formula  space group  case  functional  remark  log10 P (permeability in atoms/m/s, T = 100 °C)  log10 P (permeability in atoms/m/s, T = 400 °C)  log10 P (permeability in atoms/m/s, T = 800 °C)
dititanium nitride (Ti2N)  P42/mnm  O hopping between interstitial positions, fastest diffusion direction [001], 1 bar O2, dilute limit assumed, compound formation neglected  PBEsol + harmonic transition-state theory on rescaled r2SCAN geometries and vibrations  not checked against measurements; one saddle of the network is mostly a move of host atoms, with an assumed prefactor; beyond the dilute limit, so only a formal value  66.7  44.7  34.6